adsorbed H2 on the clean (001) surface of C54-TiSi2, molecularly adsorbed at 0.64 per nm² by r²SCAN+rVV10 (remark: the thin slab distorts; the surface is metastable, as it has a lower form) → closest bonding distance of adsorbate H to surface Ti 2.03 Å, largest H-H bond length change upon adsorption 0.045 Å
SiH3Cl adsorbed at the bare (100) facet of TiN, molecularly adsorbed at 0.86 per nm² by RPBE (remark: the program warned about an electronic state; at best metastable, as a reacted form is lower in r2SCAN+rVV10) → closest bonding distance of adsorbate H to surface Ti 2.02 Å
H2 adsorbed on bare Ti(0001), coverage 0.84 per nm², intact by r²SCAN+rVV10 (remark: the slab's magnetism is unchecked; the slab's magnetism is probably much exaggerated; at best metastable, as a reacted form is lower in r2SCAN+rVV10) → closest bonding distance of adsorbate H to surface Ti 1.93 Å, largest H-H bond length change upon adsorption 0.111 Å
H2 on chlorinated rutile TiO2(110) (2.6 terminal Cl and 2.6 bridging Cl per nm²), molecularly adsorbed at 0.87 per nm² by r²SCAN+rVV10 → closest bonding distance of adsorbate H to surface Ti 2.40 Å, largest H-H bond length change upon adsorption 0.011 Å